Calculated properties

Q: What does vdW-DF-cx give for a sheet of Mo4ReS10 (space group Cm) (1 layer)?
A: The near-Fermi-level density of states (DOS, window half-width ≈ 0.2 eV) is 0.347 states/eV per atom.

Task: estimate the DFT-PBEsol result for a TiWO₄(100) slab (space group I4̄m2, tetragonal) (7.8-Å-thick slab) (remark: doubtful).
Answer: near-Fermi-level density of states (DOS, window half-width ≈ 0.2 eV) 0.131 states/eV per atom

Q: What does DFT (LDA) give for a 2D form of ordered CuSe₀.₅Te₀.₅ (space group Pmm2, orthorhombic) (number of layers: 3)?
A: The near-Fermi-level density of states (DOS, window half-width ≈ 0.2 eV) is 0.421 states/eV per atom.

Q: What does DFT-PBEsol give for an In₄CuAg(100) slab (space group I422, tetragonal) (6.8-Å-thick slab) (remark: doubtful)?
A: The near-Fermi-level density of states (DOS, window half-width ≈ 0.2 eV) is 0.410 states/eV per atom.

Q: What does RPBE give for a (100)-cut slab of iridium oxide (slab thickness of about 11 Å)?
A: The near-Fermi-level density of states (DOS, window half-width ≈ 0.2 eV) is 0.803 states/eV per atom.

Task: estimate the DFT (r2SCAN) result for an AlB2-type Al₂Th(112̄0) slab (4.4-Å-thick slab).
Answer: near-Fermi-level density of states (DOS, window half-width ≈ 0.2 eV) 1.166 states/eV per atom

Task: estimate the optB88-vdW result for ZrGeSi (space group Fdd2).
Answer: near-Fermi-level density of states (DOS, window half-width ≈ 0.2 eV) 0.346 states/eV per atom

Q: What does DFT-PBEsol give for a Ni₂PtFe(110) slab (space group Pmmm, orthorhombic) (4.2-Å-thick slab)?
A: The near-Fermi-level density of states (DOS, window half-width ≈ 0.2 eV) is 1.066 states/eV per atom, the spin polarisation of the electronic states near the Fermi level is -58.11 % and the highest spin magnetic moment among all atomic sites is 2.984 Bohr magnetons.

Q: What does DFT-PBE give for an AlCuCoTi(110) slab (space group P4mm, tetragonal) (5.9-Å-thick slab)?
A: The near-Fermi-level density of states (DOS, window half-width ≈ 0.2 eV) is 0.622 states/eV per atom.

Task: estimate the DFT-PBE result for an Au₂Mn(001) slab (space group I4/mmm, tetragonal) (4.3-Å-thick slab).
Answer: near-Fermi-level density of states (DOS, window half-width ≈ 0.2 eV) 0.431 states/eV per atom, spin polarisation of the electronic states near the Fermi level -27.31 % and highest spin magnetic moment among all atomic sites 4.042 Bohr magnetons

Task: estimate the DFT (LDA) result for TlSbPBr (space group R3m).
Answer: near-Fermi-level density of states (DOS, window half-width ≈ 0.2 eV) 0.138 states/eV per atom

Task: estimate the DFT-PBEsol result for a rutile vanadium dioxide(100) slab (space group P4₂/mnm, tetragonal) (6.8-Å-thick slab).
Answer: near-Fermi-level density of states (DOS, window half-width ≈ 0.2 eV) 0.428 states/eV per atom, spin polarisation of the electronic states near the Fermi level 74.49 % and highest spin magnetic moment among all atomic sites 1.126 Bohr magnetons

Task: estimate the DFT-PBEsol result for NbTa₂Ge₆ (space group C222, orthorhombic).
Answer: near-Fermi-level density of states (DOS, window half-width ≈ 0.2 eV) 0.388 states/eV per atom, G_VRH 118.5 GPa and E_Hill 287.1 GPa

Q: What does DFT-PBE give for a (100)-cut slab of titanium disilicide (t ≈ 7 Å, outermost Ti atoms replaced with Hf)?
A: The near-Fermi-level density of states (DOS, window half-width ≈ 0.2 eV) is 0.654 states/eV per atom.

Q: What does DFT-PBE give for a (0001) film of Ag (about 12 Å thick, with In for the outermost Ag)?
A: The near-Fermi-level density of states (DOS, window half-width ≈ 0.2 eV) is 0.335 states/eV per atom.

Task: estimate the PBEsol+D3(BJ) result for an ordered Cs₀.₅K₀.₅(101) slab (space group P4/mmm, tetragonal) (11.7-Å-thick slab).
Answer: near-Fermi-level density of states (DOS, window half-width ≈ 0.2 eV) 0.918 states/eV per atom